* V2Al3 [#12]: r²SCAN+SOC DOS within ~0.2 eV of E_F 0.341 states/eV per atom
* YAu2Mg2 [I4/mmm]: r²SCAN+SOC DOS within ~0.2 eV of E_F 0.498 states/eV per atom
* ZrN [P-62m], +2.4% biaxial strain in the (0001) plane, other dimensions held: GGA-PBEsol DOS within ~0.2 eV of E_F 0.694 states/eV per atom, energy difference ΔE with respect to the unstrained lattice 23.20 meV atom⁻¹, ⟨σ_∥⟩ (tension positive) 11.45 GPa
* MoV2N [P4/nmm]: HSE06 DOS within ~0.2 eV of E_F 0.381 states/eV per atom
* CoNi3Mn2 [P2/m], on the lattice of CoNi3Al2: HISS (remark: doubtful: it relaxed to a cell whose proportions differ from the given one's by over 8%) DOS within ~0.2 eV of E_F 0.116 states/eV per atom, spin polarization around the Fermi energy 79.36 %, largest atomic spin magnetic moment 4.068 Bohr magnetons
* SnGe2 [#164]: r²SCAN+SOC DOS within ~0.2 eV of E_F 0.031 states/eV per atom
* In2Al2NAs3 [#38]: GGA-PBEsol DOS within ~0.2 eV of E_F 0.125 states/eV per atom
* VZrS3Te [P3m1], on the lattice of HfZrS3Te: r²SCAN+D3(BJ) DOS within ~0.2 eV of E_F 0.364 states/eV per atom, spin polarization around the Fermi energy 79.01 %, largest atomic spin magnetic moment 1.531 Bohr magnetons